Within G0W0 from r2SCAN, lithium metasilicate (Li2SiO3) in Cmc2_1, No. 36 is found to have a computed smallest direct gap from G0W0 with spin-orbit coupling of 9.33 eV and a computed minimum direct gap minus fundamental gap from G0W0 with spin-orbit coupling of 0.36 eV.
Within r²SCAN, zinc silicate-III in Pnma, No. 62 is found to have an electronic part of the relative permittivity at the r²SCAN level of 3.00.